Crystal	Symmetry	Functional	V orbital magnetic moment (spin quantization axis along [1 −1 0]) [μB]
VPd7	I4/mmm, no. 139	r2SCAN with spin–orbit coupling	0.012